Simulation summary

compound & symmetry & theory & calculated VBM–CBM gap [eV] \\
\hline
LiIBr₂ & P6₃/mmc & HSE & 1.76 \\
Zr₂NbN₃ & P-3m1 & rev-vdW-DF2 & 0.00 \\